Simulation summary

hexagonal ZnNiNb [No. 194] / r²SCAN / free-carrier plasma energy without interband screening: 4.73 eV / unscreened plasma energy (minimum over polarisation directions): 2.82 eV / energy of the lowest-lying plasmon: 16.94 eV / plasmonic figure of merit −ε′/ε″ at 633 nm: 0.12 / solar absorptance of an opaque sample: 37 % / visible light transmittance of a 10 nm film: 14 %